DFT results

crystal & symmetry & case & theory & remark & substitutional energy [eV] \\
\hline
YB4 & P4/mbm & Ta substituting for Y, 1 in 8 & rev-vdW-DF2 & doubtful: it includes the strain energy of another functional's geometry & 3.79 \\